GeSb<sub>2</sub>Se<sub>4</sub>, 2D sheet, +1.5% biaxial strain in its plane | rev-vdW-DF2 | average nearest-neighbor distance 2.796 Å | geometric thickness (center to center of the outermost atoms) 10.36 Å | minimum distance from Sb to its nearest neighbors 2.807 Å | largest Sb–ligand distance in the first coordination shell 3.011 Å
ordered MoSe<sub>0.5</sub>Te<sub>1.5</sub> in P3m1 | r2SCAN | theoretical E<sub>g</sub> (direct) 0.839 eV
YSc4N5 in Immm | PET-OMAD-S (machine-learned potential) | bulk modulus 193 GPa
Sr<sub>4</sub>Fe<sub>4</sub>O<sub>11</sub> in Cmmm, -2% uniaxial strain along [001] | r2SCAN | largest Sr–ligand distance in the first coordination shell 2.978 Å | mean ε<sub>trans</sub> 0.491 %
La<sub>2</sub>RuAlO<sub>6</sub> in I4/m, +0.75% biaxial strain in the (001) plane | PBEsol | magnetic moment per atom 0.10 μB/atom
WO3 in Pm-3m, -1% uniaxial strain along [110] | PBE (remark: doubtful) | effective mass of electrons 0.24 m_0; vs measured: unstrained WO3 (P21/c): electron mass = 0.9 m_e (298 K, approximate value)
SiSe<sub>2</sub> in P3<sub>1</sub>21 | PBEsol | cell length a 5.968 Å | c 7.194 Å | crystal density 4.176 g cm⁻³ | average nearest-neighbor distance 2.304 Å | minimum distance from Se to its nearest neighbors 2.304 Å | largest Se–ligand distance in the first coordination shell 2.308 Å; vs measured: SiSe2 (Ibam): density = 3.65 g/cm³
Sc<sub>2</sub>InGaO<sub>6</sub> in P-3m1, +0.75% uniaxial strain along [0001] | WC | theoretical VBM–CBM gap 1.90 eV
tetragonal Sr<sub>3</sub>Ru<sub>2</sub>O<sub>7</sub> | TPSS | D(E) averaged from about 0.4 eV below to about 0.4 eV above E<sub>F</sub> 0.325 states/eV per atom | spin polarization near the Fermi level -43.98 % | maximum site-projected spin moment 1.385 μB
KSbS<sub>2</sub> in C2/c | r2SCAN | minimum distance from K to its nearest neighbors 3.226 Å | largest K–ligand distance in the first coordination shell 3.231 Å
ordered Si<sub>0.5</sub>Ge<sub>0.5</sub> in Pmma, +0.5% biaxial strain in the (001) plane | PBE | largest Si–ligand distance in the first coordination shell 2.429 Å | lattice strain Δd/d<sub>0</sub> of the (001) planes -0.343 %
MoFe2Al in Fm-3m | LDA | V/N 11.8 Å^3/atom
Sn<sub>5</sub>Si<sub>7</sub> in P3m1, on the lattice of Ge5Si7 | PBE | average nearest-neighbor distance 2.357 Å | mean distance d<sub>avg</sub> of the 4 nearest atoms from the Sn site 2.518 Å
MgZn<sub>2</sub>O<sub>3</sub> in P-3m1 | PBE | V/N 10.0 Å^3/atom
KTlCr<sub>2</sub>F<sub>6</sub> in Fm-3m, +3% biaxial strain in the (001) plane | AM05 | V/N 15.0 Å^3/atom
W<sub>3</sub>VS<sub>7</sub>Se in P3m1, +2% biaxial strain in the (0001) plane | PBE+D3(BJ) | D(E) averaged from about 0.4 eV below to about 0.4 eV above E<sub>F</sub> 0.172 states/eV per atom | spin polarization near the Fermi level -26.75 % | maximum site-projected spin moment 0.700 μB | E<sub>strain</sub> 11.39 meV/atom | direction-averaged in-plane stress σ<sub>ip</sub> (positive for tension) 5.189 GPa
ZrNi<sub>4</sub>Zn in F-43m, +1.6% biaxial strain in the (110) plane | PBE | D(E) averaged from about 0.2 eV below to about 0.2 eV above E<sub>F</sub> 0.631 states/eV per atom
ScGe<sub>2</sub>SbSe<sub>5</sub> in P3m1 | rVV10 (remark: without LO-TO splitting) | top zone-centre optical mode 249 cm⁻¹
phoenicochroite (CrPb<sub>2</sub>O<sub>5</sub>), -0.8% uniaxial strain along [100] | PBEsol | E<sub>strain</sub> 0.206 meV/atom | σ (uniaxial, tension positive) -0.528 GPa
FePd<sub>2</sub>Pt in Fmmm, spins alternating (010) planes | PBE | magnetic moment per atom 0.00 μB/atom
CsPbSnF<sub>5</sub> in Fmmm | LDA | hole effective mass m<sub>h</sub>* harmonically averaged over directions 1.323 m_0
t-HfO<sub>2</sub>, -1% biaxial strain in the (110) plane | PBE | E<sub>strain</sub> 3.159 meV/atom | direction-averaged in-plane stress σ<sub>ip</sub> (positive for tension) -4.244 GPa
NiFe2MoO6 in R3 | PBE+U | V/N 11.1 Å^3/atom
ordered Cd<sub>0.2</sub>Zn<sub>0.8</sub>Se in R3m, -1.5% biaxial strain in the (0001) plane, other dimensions held | Stillinger-Weber (force field) | E<sub>strain</sub> 5.095 meV/atom | direction-averaged in-plane stress σ<sub>ip</sub> (positive for tension) -2.304 GPa